Calculated properties

- Br in Immm: LDA (VWN) (remark: doubtful: it includes the strain energy of another functional's geometry) relative energy vs. the Cmce polymorph 45.47 meV per atom